Calculated properties

HfS2 (P-3m1) with V on 11.1% of the Hf sites (1.7×10²¹ cm⁻³), bulk layered crystal, periodic array of neutral dopants, at the undoped r2SCAN+rVV10 lattice, no spin-orbit coupling
functional: HSE06 on r2SCAN+rVV10 geometries
remark: not checked against measurements
theoretical mean energy of the lowest majority-spin V d gap level relative to the VBM: 0.69 eV
theoretical bottom of the lowest majority-spin V d level in the gap (above the valence band edge): 0.57 eV
theoretical upper edge of the lowest majority-spin V d gap state, relative to the VBM: 0.73 eV
filling of the lowest majority-spin V d level in the gap: 0.0 %
share on V of the lowest majority-spin V d level in the gap: 75 %